Relaxed structures from a DFT study of these cases:
- a 2-atom Zn cluster on Ag(111)
- a single Zn adatom on Ag(111)
- a 3-atom Zn cluster on Ag(111)
- a 4-atom Zn cluster on Ag(111)
- a 5-atom Zn cluster on Ag(111)
- a 6-atom Zn cluster on Ag(111)

They can include metastable forms and reference structures, such as a clean host or a free molecule. Learned potentials proposed many of the starting structures, and made any amorphous part.

A slab (Ag64Zn6), relaxed in RPBE with the first 32 atoms held:
70
Lattice="11.9102 0 0 5.9551 10.3145 0 0 0 26.4407" pbc="T T F"
Ag 1.488 0.859 2.066
Ag 4.466 0.859 2.066
Ag 7.444 0.859 2.066
Ag 10.421 0.859 2.066
Ag 2.978 3.438 2.066
Ag 5.955 3.438 2.066
Ag 8.933 3.438 2.066
Ag 11.911 3.438 2.066
Ag 4.466 6.017 2.066
Ag 7.444 6.017 2.066
Ag 10.421 6.017 2.066
Ag 13.399 6.017 2.066
Ag 5.955 8.595 2.066
Ag 8.933 8.595 2.066
Ag 11.911 8.595 2.066
Ag 14.887 8.595 2.066
Ag 2.978 1.719 4.497
Ag 5.955 1.719 4.497
Ag 8.933 1.719 4.497
Ag 11.911 1.719 4.497
Ag 4.466 4.298 4.497
Ag 7.444 4.298 4.497
Ag 10.421 4.298 4.497
Ag 13.399 4.298 4.497
Ag 5.955 6.877 4.497
Ag 8.933 6.877 4.497
Ag 11.911 6.877 4.497
Ag 14.887 6.877 4.497
Ag 7.444 9.455 4.497
Ag 10.421 9.455 4.497
Ag 13.399 9.455 4.497
Ag 16.377 9.455 4.497
Ag 5.962 0.016 6.876
Ag 4.466 2.579 6.899
Ag 7.469 2.564 6.934
Ag 10.429 2.58 6.915
Ag 13.398 2.592 6.905
Ag 2.99 5.15 6.878
Ag 8.922 5.143 6.877
Ag 11.903 5.141 6.861
Ag 5.955 5.157 6.899
Ag 7.448 7.733 6.906
Ag 10.41 7.742 6.851
Ag 16.365 7.729 6.904
Ag 13.409 7.75 6.861
Ag 5.96 10.311 6.896
Ag 8.937 10.311 6.906
Ag 14.89 10.307 6.915
Ag 10.383 6.025 9.219
Ag 13.367 6.035 9.202
Ag 11.883 8.625 9.219
Ag 1.5 0.842 9.312
Ag 4.473 0.872 9.311
Ag 10.434 0.852 9.315
Ag 3.003 3.412 9.34
Ag 5.985 3.421 9.305
Ag 4.502 6.008 9.34
Ag 7.437 6.005 9.311
Ag 5.976 8.594 9.313
Ag 7.46 0.831 9.415
Ag 8.966 3.438 9.415
Ag 11.92 3.395 9.381
Ag 8.928 8.598 9.38
Ag 14.931 8.609 9.381
Zn 10.601 7.632 11.422
Zn 13.507 4.35 11.46
Zn 10.826 4.787 11.547
Zn 14.898 6.758 11.46
Zn 13.178 8.861 11.546
Zn 12.566 6.499 12.693

A slab (Ag64Zn6), relaxed in PBEsol with the first 32 atoms held:
70
Lattice="11.467 0 0 5.7335 9.9307 0 0 0 25.4569" pbc="T T F"
Ag 1.433 0.827 1.989
Ag 4.3 0.827 1.989
Ag 7.167 0.827 1.989
Ag 10.034 0.827 1.989
Ag 2.867 3.31 1.989
Ag 5.734 3.31 1.989
Ag 8.601 3.31 1.989
Ag 11.467 3.31 1.989
Ag 4.3 5.793 1.989
Ag 7.167 5.793 1.989
Ag 10.034 5.793 1.989
Ag 12.901 5.793 1.989
Ag 5.734 8.275 1.989
Ag 8.601 8.275 1.989
Ag 11.467 8.275 1.989
Ag 14.333 8.275 1.989
Ag 2.867 1.655 4.33
Ag 5.734 1.655 4.33
Ag 8.601 1.655 4.33
Ag 11.467 1.655 4.33
Ag 4.3 4.138 4.33
Ag 7.167 4.138 4.33
Ag 10.034 4.138 4.33
Ag 12.901 4.138 4.33
Ag 5.734 6.621 4.33
Ag 8.601 6.621 4.33
Ag 11.467 6.621 4.33
Ag 14.333 6.621 4.33
Ag 7.167 9.103 4.33
Ag 10.034 9.103 4.33
Ag 12.9 9.103 4.33
Ag 15.767 9.103 4.33
Ag 5.744 0.024 6.621
Ag 4.307 2.48 6.65
Ag 8.584 4.944 6.62
Ag 11.459 4.945 6.606
Ag 2.883 4.956 6.625
Ag 5.739 4.961 6.65
Ag 10.019 7.457 6.591
Ag 12.914 7.465 6.607
Ag 2.872 0.002 6.659
Ag 7.196 2.466 6.687
Ag 10.04 2.479 6.666
Ag 12.904 2.492 6.654
Ag 7.168 7.442 6.659
Ag 15.761 7.441 6.654
Ag 5.739 9.927 6.657
Ag 14.34 9.927 6.666
Ag 12.873 5.809 8.846
Ag 9.985 5.806 8.855
Ag 11.432 8.311 8.855
Ag 1.447 0.817 8.979
Ag 4.311 0.834 8.983
Ag 10.047 0.82 8.987
Ag 2.908 3.284 8.99
Ag 5.771 3.289 8.966
Ag 11.481 3.259 9.024
Ag 4.343 5.77 8.99
Ag 7.167 5.78 8.984
Ag 5.749 8.269 8.98
Ag 8.584 8.285 9.026
Ag 14.386 8.289 9.024
Ag 7.184 0.796 9.074
Ag 8.636 3.311 9.074
Zn 13.002 4.194 10.999
Zn 14.337 6.506 10.999
Zn 10.2 7.352 10.961
Zn 10.429 4.607 11.07
Zn 12.692 8.528 11.069
Zn 12.092 6.261 12.149
